Q: What does r²SCAN give for an O atom (bonded to 1 In and 2 Zn; 2.64 Å from the defect) at interstitial H (charge -1; as H on metal; nearest metals In at 1.9 Å, In at 2.1 Å, Ga at 3.1 Å, Zn at 3.3 Å and Zn at 3.5 Å) in reduced-density amorphous InGaZnO4 (ρ = 5.24 g cm⁻³) (remark: not checked against measurements; a learned potential made the glass; usually not the lowest form at this charge; without the cell's charged background, about 0.2 eV higher per unit of positive charge; with the core hole its sign may differ)?
A: The initial-state O 1s binding energy relative to the average for oxygen in the defect-free film is -0.33 eV and the initial-state O 1s core-level binding energy shift relative to the same atom in the defect-free structure is -0.10 eV.